First-principles data

transition-state theory on ωB97M-V//r2SCAN+rVV10 predicts that the reaction O-H* + ZnEt2 → O-ZnEt* + C2H6 (first ligand exchange) on amorphous InGaZnO4 with 6.9 OH per nm² (1.16 nm² cell) (remark: r2SCAN+rVV10 missed its lab check on barriers; one patch of a glass that a learned potential made) has a log10 of the rate constant of crossing the barrier in s⁻¹ (from the adsorbed state, 100 °C) of 4.6, a log10 of the rate constant of crossing the barrier in s⁻¹ (from the adsorbed state, 200 °C) of 6.3, a log10 of the rate constant of crossing the barrier in s⁻¹ (from the adsorbed state, 300 °C) of 7.4 and a log10 of the rate constant of crossing the barrier in s⁻¹ (from the adsorbed state, 400 °C) of 8.2.

transition-state theory on HSE06-D3(BJ)//r2SCAN+rVV10 predicts that the ligand transfer F* + AlCl(CH3)2 → Cl* + AlF(CH3)2, which hands Cl to a top Ga atom (originally bonded to 6 F) on six-coordinated surface site of GaF3(01-12) (in-plane supercell area: 2.01 nm2) (remark: r2SCAN+rVV10 missed its lab check on barriers; a higher saddle may lie on the way; a lower path may exist; the products lie above the transition state) has a log10 of the rate constant of crossing the barrier in s⁻¹ (from the start of the path, 150 °C) of 0.1, a log10 of the rate constant of crossing the barrier in s⁻¹ (from the start of the path, 250 °C) of 2.4 and a log10 of the rate constant of crossing the barrier in s⁻¹ (from the start of the path, 350 °C) of 4.0.

transition-state theory on rev-vdW-DF2//r2SCAN+rVV10 predicts that the reaction CH3* + H* → CH4(g) (recombinative desorption) at two top atoms that surface each other across a trough (Ga-CH3 and N-H) on otherwise bare GaN(10-10) (1.32 nm² simulation cell) (remark: r2SCAN+rVV10 missed its lab check on barriers) has a log10 of the rate constant of crossing the barrier in s⁻¹ (700 °C) of 6.2, a log10 of the rate constant of crossing the barrier in s⁻¹ (900 °C) of 7.4 and a log10 of the rate constant of crossing the barrier in s⁻¹ (1100 °C) of 8.2.

transition-state theory on RPBE//r2SCAN+rVV10 predicts that the reaction O-Hf(NEtMe)3* + MeNH2 → O-Hf(NHMe)(NEtMe)2* + HNEtMe (co-reactant's ligand exchange; following O-H* + Hf(NEtMe)4 → O-Hf(NEtMe)3* + HNEtMe; the grafted Hf is bonded to one O and one OH of the surface) on hydroxylated α-cristobalite SiO2(101) with 4.9 single silanols per nm² (1.63 nm² simulation cell) (remark: r2SCAN+rVV10 missed its lab check on barriers; a barrierless path may exist; a lower path may exist) has a log10 of the rate constant of crossing the barrier in s⁻¹ (from the adsorbed state, 100 °C) of 0.9, a log10 of the rate constant of crossing the barrier in s⁻¹ (from the adsorbed state, 200 °C) of 3.5, a log10 of the rate constant of crossing the barrier in s⁻¹ (from the adsorbed state, 300 °C) of 5.1 and a log10 of the rate constant of crossing the barrier in s⁻¹ (from the adsorbed state, 400 °C) of 6.3.

transition-state theory on r2SCAN+rVV10 predicts that the reaction GeH3C4H9(g) → GeH2C4H9* + H* (dissociative adsorption) at the two atoms of one dimer (bare Si and bare Si) on Si(001)-(2×1) with all other surface sites capped by Cl (2.36 nm² simulation cell) (remark: this method missed its lab check on barriers) has a log10 of the rate constant of crossing the barrier in s⁻¹ (from the adsorbed state, 400 °C) of 10.8, a log10 of the rate constant of crossing the barrier in s⁻¹ (from the adsorbed state, 600 °C) of 11.3, a log10 of the rate constant of crossing the barrier in s⁻¹ (from the adsorbed state, 800 °C) of 11.6 and a log10 of the rate constant of crossing the barrier in s⁻¹ (from the adsorbed state, 1000 °C) of 11.8.

transition-state theory on rev-vdW-DF2//r2SCAN+rVV10 predicts that the reaction SiCl2(g) + Cl* → SiCl3* (insertion in a surface bond) at a surface Ge atom next to Si on Si(001)-2x1:Cl (2.36 nm² simulation cell) (remark: not checked against measurements) has a log10 of the rate constant of crossing the barrier in s⁻¹ (from the adsorbed state, 800 °C) of 10.6.

transition-state theory on HSE06-D3(BJ)//r2SCAN+rVV10 predicts that the reaction Cl* + H* → HCl(g) (recombinative desorption) at neighbouring atoms of two dimers in one row (Ge-Cl and Ge-H) on otherwise clean Ge(001)-2×1 with its in-plane lattice constant strained by +1.5% (2.64 nm² simulation cell) (remark: r2SCAN+rVV10 missed its lab check on barriers; the products lie above the transition state) has a log10 of the rate constant of crossing the barrier in s⁻¹ (300 °C) of 0.9, a log10 of the rate constant of crossing the barrier in s⁻¹ (400 °C) of 2.6 and a log10 of the rate constant of crossing the barrier in s⁻¹ (500 °C) of 4.0.

transition-state theory on RPBE//r2SCAN+rVV10 gives the reaction PH2C(CH3)3(g) → PHC(CH3)3* + H* (dissociative adsorption; PHC(CH3)3 goes to the In atom and H to the P atom) at two top atoms that surface each other across a trough (bare In and bare P) on clean InP(110) slab (computational cell spanning 1.47 nm^2) (remark: r2SCAN+rVV10 missed its lab check on barriers) a log10 of the rate constant of crossing the barrier in s⁻¹ (from the adsorbed state, 400 °C) of 8.5, a log10 of the rate constant of crossing the barrier in s⁻¹ (from the adsorbed state, 550 °C) of 9.3 and a log10 of the rate constant of crossing the barrier in s⁻¹ (from the adsorbed state, 700 °C) of 9.8.

transition-state theory on rev-vdW-DF2//r2SCAN+rVV10 predicts that the etch step *Re + *Br → ReBr(g) (the Re is an adatom, and takes Br from the terrace) on Re(0001) + 1.0 Br nm⁻² (terrace) (in-plane supercell area: 1.05 nm2) (remark: not checked against measurements; the products lie above the transition state) has a log10 of the rate constant of crossing the barrier in s⁻¹ (25 °C) of 4.4, a log10 of the rate constant of crossing the barrier in s⁻¹ (250 °C) of 8.0 and a log10 of the rate constant of crossing the barrier in s⁻¹ (600 °C) of 9.9.

transition-state theory on HSE06-D3(BJ)//r2SCAN+rVV10 predicts that the reaction N-H* + N-SiH2Cl* → (N)2SiH2* + HCl (later ligand exchange; following N-H* + SiH2Cl2 → N-SiH2Cl* + HCl; the grafted Si is bonded to one NH of the surface) on β-Si3N4(0001) with 6.0 surface NH2 and 6.0 surface NH species per square nanometre (1.50 nm² simulation cell) (remark: r2SCAN+rVV10 missed its lab check on barriers; may be largely strain; the products lie above the transition state) has a log10 of the rate constant of crossing the barrier in s⁻¹ (100 °C) of -12.2, a log10 of the rate constant of crossing the barrier in s⁻¹ (200 °C) of -7.1, a log10 of the rate constant of crossing the barrier in s⁻¹ (300 °C) of -3.8 and a log10 of the rate constant of crossing the barrier in s⁻¹ (400 °C) of -1.5.

transition-state theory on RPBE//r2SCAN+rVV10 gives the reaction H* + H* → H2(g) (recombinative desorption) at the two atoms of one dimer (Si-H and Si-H) on H-covered Si(001)-2×1, with one C atom just under the site (2.36 nm² simulation cell) (remark: r2SCAN+rVV10 missed its lab check on barriers) a log10 of the rate constant of crossing the barrier in s⁻¹ (400 °C) of -4.8, a log10 of the rate constant of crossing the barrier in s⁻¹ (600 °C) of -0.6, a log10 of the rate constant of crossing the barrier in s⁻¹ (800 °C) of 2.0 and a log10 of the rate constant of crossing the barrier in s⁻¹ (1000 °C) of 3.8.

transition-state theory on rev-vdW-DF2//r2SCAN+rVV10 predicts that the etch step *Al + *Br → AlBr(g) (the Al is an adatom, and takes Br from the terrace) on NiAl(110) with a terrace Br coverage of 1.1 nm⁻² (in-plane supercell area: 0.92 nm2) (remark: not checked against measurements; a higher saddle may lie on the way; the products lie above the transition state) has a log10 of the rate constant of crossing the barrier in s⁻¹ (25 °C) of 11.4, a log10 of the rate constant of crossing the barrier in s⁻¹ (250 °C) of 11.8 and a log10 of the rate constant of crossing the barrier in s⁻¹ (600 °C) of 12.0.